Simulation summary

At the PET-OMat-S+D3(BJ) (machine-learned potential) level, trigonal ordered W0.25Mo0.75S1.5Se0.5 [P3m1] ((0001)-plane biaxial strain: +4.5%) shows an energy relative to the unstrained cell of 53.80 meV/atom and a mean in-plane stress, positive in tension of 10.12 GPa.
According to DFT (PBE), monoclinic lanthanum yttrium oxide (LaY5O9) [Cm] (remark: doubtful) has a hole mass (harmonic mean over directions) of 3.776 m_e.
At the DFT (PBE) level, SnSi2O6 [C2] (+1.8% shear strain between [001] and [010]) shows a calculated smallest direct gap of 3.156 eV.
According to DFT (PBE), monoclinic TiTaSe2Te2 [Pm] has a mean distance from the Ta site to its 6 nearest neighbours of 2.706 Å.